formula	space group	case	theory	remark	result
tetragonal GeO$_2$	-	aluminum dopant on a germanium site adjacent to an aluminum dopant on a germanium site, lowest-energy configuration for each charge state	HSEsol	the supercell may bias an open shell's anisotropy; not checked against measurements	lowest principal value of the elastic dipole (positive if it expands the crystal) (charge -1, Fermi level at the valence band top) -3.2 eV; middle principal value of the elastic dipole (positive if it expands the crystal) (charge -1, Fermi level at the valence band top) -0.7 eV; highest principal value of the elastic dipole (positive if it expands the crystal) (charge -1, Fermi level at the valence band top) 3.6 eV
Mo$_3$Al	#223	migration of the phosphorus interstitial	r2SCAN+rVV10 + harmonic transition-state theory on rescaled r2SCAN geometries and vibrations	not checked against measurements; most of the impurity would be trapped at vacancies, so a measured diffusivity would be lower	log10 of the diffusivity in m²/s (100 °C) -10.0; log10 of the diffusivity in m²/s (400 °C) -8.5; log10 of the diffusivity in m²/s (800 °C) -7.9; activation energy of diffusion (Arrhenius slope at 400 °C) 0.24 eV; log10 of the diffusion prefactor D0 in m²/s (400 °C) -6.8
β-Si$_3$N$_4$	#176	magnesium dopant on a silicon site adjacent to a silicon-on-nitrogen antisite, N site in a shell of 3 Si, mean radius 1.73 Å, charge states +2 and +1 with net moments of 1 μB and 0 μB respectively, the +2 state being metastable	DFT-HSE06	-	transition level above valence band (+2/+1) 1.46 eV; transition level below conduction band (+2/+1) 4.31 eV
cubic diamond (Fd-3m) with 1.56% substitution of C by Te (dopant density 2.8×10²¹ cm⁻³)	-	periodic array of neutral dopants, at the undoped r2SCAN lattice, lowest competing form, site symmetry 3m	DFT-r2SCAN	not checked against measurements	energy relative to the preferred form with site symmetry 3m 0.19 eV; mean nearest-neighbor distance of Te 1.931 Å; shortest nearest-neighbor distance of Te 1.902 Å; longest nearest-neighbor distance of Te 2.020 Å; displacement of Te from the lattice site 0.13 Å
AlH(CH$_3$)$_2$ + NiCl$_2$ → AlH(CH$_3$)$_2$Cl + NiCl reaction with all species adsorbed on Al-terminated NiAl(100)	-	-	harmonic transition-state theory on optB88-vdW//rev-vdW-DF2	the same calculation in rev-vdW-DF2 missed its lab check on barriers	log10 of the forward rate constant in s⁻¹ (200 °C, per site at unit coverages) 9.1; log10 of the forward rate constant in s⁻¹ (300 °C, per site at unit coverages) 9.6; log10 of the forward rate constant in s⁻¹ (400 °C, per site at unit coverages) 10.0
Gd-doped orthorhombic Pbcn Hf$_{0.75}$Zr$_{0.25}$O$_2$ with 6.25% of cation sites doped and charge-compensating O vacancies on 1.56% of O sites	-	0 GPa, Hf$_{23}$Zr$_7$Gd$_2$O$_{63}$ quasirandom supercell, single configuration	r2SCAN+rVV10	not checked against measurements	energy relative to the polar Pca21 phase 109.7 meV per formula unit
interstitial N at the coincidence interface of tetragonal MoSi2(110) with O-terminated α-quartz SiO2(0001)	-	one solute atom per 1.59 nm², matched at 9:7 surface cells, rotated by 19°, SiO2 strained by 4.4% and 4%	DFT-r2SCAN	not checked against measurements; an idealized interface, with no sites tried inside the SiO2; the partner has distorted	segregation energy from an interstitial site in bulk MoSi2 (negative if bound) (most stable site) -4.24 eV
diffusion of the interstitial Al along the Σ3 (111)[1-10] symmetric tilt grain boundary in rock-salt TiN	-	-	DFT-r2SCAN	not checked against measurements	segregation energy from the same defect in bulk TiN (negative if bound) -0.22 eV